Calculations on Ga2Al2N3As in Cm (+3% biaxial strain in the (010) plane) with revPBE yield an electronic density of states near the Fermi level (within about 0.2 eV) of 0.088 states/eV per atom.
Calculations on intermetallic AuAg2Sn in P3m1 with DFT (PBE) yield a ρ of 10.97 g/cc, a mean nearest-neighbour distance of 2.937 Å, a unit-cell edge length a of 3.104 Å, a unit-cell edge length c of 9.643 Å and a mean distance d_avg of the 12 nearest atoms from the Sn site of 3.107 Å.
Calculations on ordered In0.375Ga0.375Al0.25As in P3m1 ((0001) in-plane biaxial strain of -1.2%) with PET-OMat-S (machine-learned potential) yield an E(ε) − E(0) of 2.896 meV/atom and a direction-averaged in-plane stress σ_ip (positive for tension) of -1.538 GPa.
With optB88-vdW, we obtain for CuAu-I-type GaSb0.5As0.5 ((100) in-plane biaxial strain of -0.8%) an atomic volume of 27.0 Å³/atom.
Calculations on niobium tungsten sulfide (NbWS4) in P-6m2 with rVV10 yield a formation energy of -1.02 eV per atom.
With SevenNet-0 (machine-learned potential), we obtain for Cu1 Ge2 Na2 O6 in P2_1/c (remark: without LO-TO splitting) an ω_max(Γ) of 762 cm⁻¹.
Calculations on cadmium mercury telluride (CdHg2Te3) in C222 with Stillinger-Weber (force field) yield a B_0 of 42 GPa.
With rev-vdW-DF2, we obtain for ordered W0.25Mo0.75Se2 in P-6m2 (+1.5% biaxial strain in (0001), no Poisson relaxation) a mean nearest-neighbour distance of 2.552 Å, a minimum first-shell coordination distance d_min of Mo of 2.550 Å and a maximum distance from Mo to its first-shell neighbors of 2.550 Å.